{"compound": "Hf₂PdP₂ (hafnium palladium phosphide)", "space_group": "P6₃/mmc", "method": "HSE06 hybrid DFT", "remark": "doubtful: it includes the strain energy of another functional's geometry", "E_f [eV atom⁻¹]": -1.21}
{"compound": "intermetallic ZrTiCu", "space_group": "P4/nmm", "method": "HSE06 hybrid DFT", "remark": "doubtful: it includes the strain energy of another functional's geometry", "E_f [eV atom⁻¹]": -0.09}
{"compound": "intermetallic Ta₅Al₆", "space_group": "Cmmm", "method": "r2SCAN meta-GGA", "E_f [eV atom⁻¹]": -0.23}
{"compound": "SrMgPdGe2", "space_group": "I-4m2", "method": "optB86b-vdW", "remark": "doubtful: it includes the strain energy of another functional's geometry", "E_f [eV atom⁻¹]": -0.63}
{"compound": "ZnHg₄SeTe₄", "space_group": "P1", "method": "GGA-PBEsol", "E_f [eV atom⁻¹]": -0.19}
{"compound": "Ba₃AsPS₈", "space_group": "P3m1", "method": "r2SCAN meta-GGA", "E_f [eV atom⁻¹]": -1.41}
{"compound": "Mg2CdO3", "space_group": "C2/c", "method": "PBEsol+D3(BJ)", "remark": "doubtful: it includes the strain energy of another functional's geometry", "E_f [eV atom⁻¹]": -2.22}
{"compound": "Mo₆SbAs", "space_group": "Pm3̄", "method": "GGA-PBEsol", "E_f [eV atom⁻¹]": 0.01}
{"compound": "ZrSnS₄ (zirconium tin sulfide)", "space_group": "Cm", "method": "rev-vdW-DF2", "E_f [eV atom⁻¹]": -1.04}
{"compound": "ZrNb2V3Ir2", "space_group": "C2", "method": "GGA-PBEsol", "E_f [eV atom⁻¹]": -0.39}
{"compound": "Mg₂Pb₃Se₃TeS", "space_group": "Imm2", "method": "SCAN+rVV10", "remark": "doubtful: it includes the strain energy of another functional's geometry", "E_f [eV atom⁻¹]": -0.79}
{"compound": "Ni₂AlSi₃ (nickel aluminum silicide)", "space_group": "C222₁", "method": "MS1", "remark": "doubtful: it includes the strain energy of another functional's geometry", "E_f [eV atom⁻¹]": -0.36}
{"compound": "Cu2HgGeSe3Te", "space_group": "Amm2", "method": "PET-OMat-S (machine-learned potential)", "E_f [eV atom⁻¹]": -0.20}
{"compound": "intermetallic MnPt₂Sn₄", "space_group": "R3̄m", "method": "HSE06 hybrid DFT", "remark": "doubtful: it includes the strain energy of another functional's geometry", "E_f [eV atom⁻¹]": -0.49}
{"compound": "YZnSbO", "space_group": "P4/nmm", "method": "r2SCAN meta-GGA", "E_f [eV atom⁻¹]": -1.89}
{"compound": "NaLiNb2Se4", "space_group": "P-3m1", "method": "GGA-PBEsol", "E_f [eV atom⁻¹]": -1.10}